Q: What does r2SCAN give for a Na interstitial (Na_i) in α-Na2MoO4?
A: The binding energy of one added Na atom is -0.47 eV, the voltage for one added Na atom is -0.47 V, the volume that one added Na atom takes up is 52.2 Å³ and the change of the cell's net moment with one Na atom added is 1 μB.